We ran B3LYP-D4/C-PCM with 12 explicit outer waters on aqueous [Ru(C5H7O2)(OH)(H2O)3] (octahedral, singlet, ligand bound by 2 carbonyl O; ligand, in any protonation state: acetylacetonate) and found that its d_mean(Ru–O_carbonyl) is 2.045 Å, its ⟨r(Ru–OOH)⟩ is 2.112 Å, its mean Ru–O(water) bond distance is 2.190 Å, its number of hydrogen bonds donated to outer-sphere water molecules is 6 and its H-bond count with outer waters (solute as acceptor) is 8.